Calculated properties

* PbY4Ge3O14 in R-3m: r2SCAN holes' distance to the next band at their edge 0.34 eV, electrons' least distance to the next band, among the states near their edge 1.80 eV, holes' least distance to the next band, among the states near their edge 0.00 eV, distance from the electrons' edge to the other spin's 0.00 eV, distance from the holes' edge to the other spin's 0.00 eV
* lithium boronitride in P42/mnm, tetragonal: DD-r2SCANH excess of the least direct gap over the band gap by DD-r2SCANH 0.58 eV
* CsZnSbTe3 in Cmcm: r2SCAN+rVV10 width of the hyperbolic range of photon energy 0.00 eV, chroma C* 6, lightness L* 72, redness a* -4, yellowness b* 5, share of sunlight that a flat surface absorbs 60 %
* ZrNb3Al2C2 in P3m1: PBEsol density 6.24 g/cm³, states at Fermi level 0.44 per eV per atom
* Zr3TaCN3 in P4/mmm: r2SCAN volume 12 Å³ per atom
* Cs2GeCl6 in Fm-3m: time-dependent LDA main peak of electron energy loss by TDDFT 22.3 eV
* Li2MgZrO4 in I-4m2, tetragonal: r2SCAN volume 10 Å³ per atom
* Pb3I4Br2 in R-3m: rev-vdW-DF2 magnetic moment 0.0 μB per atom